Nickel at the zirconium position in monoclinic zirconium dioxide (P2₁/c) (chemical potentials referenced to the elemental phases) was studied in DFT-HSE06 (remark: a hybrid suits this metal reservoir poorly; not checked against measurements), where its E_f(q = -3, EF = E_VBM) equals 18.47 eV.
Sodium at an interstitial site in calcium fluoride (Fm3̄m) (at the chemical-potential limit giving the lowest formation energy, Δμ(Na) = 0 eV (elemental reference)) was studied in r²SCAN with HSE06 band edges (remark: a lower state may be missing; not checked against measurements), where its E_f(q = +1, EF = E_VBM) equals -5.71 eV, its E_f(q = -1, EF = E_VBM) equals 12.26 eV and its defect formation energy at mid-gap equals -0.99 eV.
Chlorine at an interstitial site in rhombohedral BTO (at the chemical-potential limit giving the lowest formation energy, Δμ(Cl) = -1.52 eV (elemental reference)) was studied in r²SCAN with HSE06 band edges (remark: a lower state may be missing; the guest may have taken a host atom's site; not checked against measurements), where its E_f(q = +1, EF = E_VBM) equals 3.18 eV, its E_f(q = -1, EF = E_VBM) equals 8.58 eV and its defect formation energy at mid-gap equals 5.16 eV.
Within r²SCAN+rVV10 with HSE06 band edges, magnesium at the indium position in indium phosphide (under the most favourable growth conditions for the dopant, Δμ_Mg = -1.23 eV and Δμ_In = -0.52 eV relative to the elemental phases) (remark: not checked against measurements) is found to have an E_f(q = -1, EF = E_VBM) of 1.25 eV and a defect formation energy at mid-gap of 0.54 eV.
Within r²SCAN with HSE06 band edges + a polaron self-interaction correction, Na on Al's site in wurtzite AlN (P63mc) (in the growth that favours it most, with chemical potentials relative to the elements of 0 eV for Na and -2.23 eV for Al) (remark: not converged with the cell's size; not checked against measurements) is found to have an E_f(q = -1, EF = E_VBM) of 6.66 eV.
Within r²SCAN with HSE06 band edges, fluorine at an interstitial site in HZO (P1̄) (alloy with ordered site occupancies, growth conditions best suited to forming the defect, μ_F − μ_F(elemental) = -2.81 eV) (remark: a lower state may be missing; the guest may have taken a host atom's site; not checked against measurements) is found to have an E_f(q = +1, EF = E_VBM) of 0.50 eV.
C on Ge's site in GeSi3 (P-4m2) (an ordered alloy, in the growth that favours it most, with chemical potentials relative to the elements of -0.59 eV for C and 0 eV for Ge) was studied in r²SCAN with HSE06 band edges (remark: not checked against measurements), where its E_f(q = 0, EF = E_VBM) equals 2.12 eV and its defect formation energy at mid-gap equals 2.12 eV.
Within r²SCAN with HSE06 band edges, interstitial Ar in monoclinic HfO2 (P21/c) (in the growth that favours it most, with chemical potentials relative to the elements of 0 eV for Ar) (remark: a lower state may be missing; the defect may not keep this charge in a larger cell; not checked against measurements) is found to have an E_f(q = -2, EF = E_VBM) of 18.57 eV.
Zirconium at the aluminum position in YAG (YAG) (16a site, 6-fold coordinated by O, average neighbour distance 1.92 Å, at the chemical potentials giving the lowest formation energy, μ_Zr = -0.78 eV and μ_Al = -0.53 eV referenced to the elements) was studied in r²SCAN with HSE06 band edges (remark: not checked against measurements), where its E_f(q = +1, EF = E_VBM) equals -3.99 eV, its E_f(q = -1, EF = E_VBM) equals 7.77 eV and its defect formation energy at mid-gap equals -0.86 eV.
Within r²SCAN+rVV10 with HSE06 band edges, phosphorus at the tungsten position in 2H-tungsten diselenide (under the most favourable growth conditions for the dopant, Δμ_P = -0.17 eV and Δμ_W = -1.83 eV relative to the elemental phases) (remark: not checked against measurements) is found to have an E_f(q = 0, EF = E_VBM) of 2.63 eV, an E_f(q = -1, EF = E_VBM) of 3.16 eV and a defect formation energy at mid-gap of 2.41 eV.
Platinum at an interstitial site in β-gallium(III) oxide (C2/m) (at the chemical-potential limit giving the lowest formation energy, Δμ(Pt) = 0 eV (elemental reference)) was studied in r²SCAN with HSE06 band edges (remark: a lower state may be missing; an unsure finite-size correction; not checked against measurements), where its E_f(q = +4, EF = E_VBM) equals -3.34 eV and its E_f(q = +3, EF = E_VBM) equals -0.88 eV.
Within r²SCAN with HSE06 band edges, As on O's site in tetragonal PbTiO3 (P4mm) (on the 1b site with 1 Ti neighbours at a mean 1.76 Å, in the growth that favours it most, with chemical potentials relative to the elements of -0.01 eV for As and -2.51 eV for O) (remark: not checked against measurements) is found to have an E_f(q = +4, EF = E_VBM) of -1.47 eV, an E_f(q = +3, EF = E_VBM) of -0.47 eV, an E_f(q = +2, EF = E_VBM) of 1.28 eV, an E_f(q = +1, EF = E_VBM) of 2.43 eV, an E_f(q = 0, EF = E_VBM) of 3.93 eV and an E_f(q = -1, EF = E_VBM) of 5.43 eV.